Simulation summary

With r2SCAN meta-GGA, we obtain for Er2Co2Al in Immm a free-carrier plasma frequency of 2.47 eV, a Fermi velocity vF (rms) of 2.46 ×10⁵ m/s, an interconnect figure of merit ρλ of 21.5 ×10⁻¹⁶ Ω m², a lowest Drude plasma frequency of 2.15 eV, a maximum plasma energy ħω_p of 2.79 eV and an electrical resistivity times electron mean free path (ρ·λ) for transport along the best axis of 18.3 ×10⁻¹⁶ Ω m².